Computed values

the reaction CH2* → CH* + H* on Si-terminated hexagonal MoSi2(10-11)
functional: RPBE//rev-vdW-DF2
remark: not checked against measurements
reaction energy (each species adsorbed separately): 0.36 eV

CH4 adsorbed at the bare (110) facet of In0.5Ga0.5As, molecular adsorption, coverage 0.69 nm⁻²
functional: RPBE-D3//r²SCAN+rVV10
remark: the same calculation in r2SCAN+rVV10 missed its lab check; the alloy is an ordered stand-in
adsorption energy (negative if bound): -0.15 eV